First-principles data

formula; space group; system; functional; calculated band gap [eV]
Ge3SSeTe; P3m1, No. 156; (11-20) face, 4.0 Å thick; PBE0@PBE; 2.28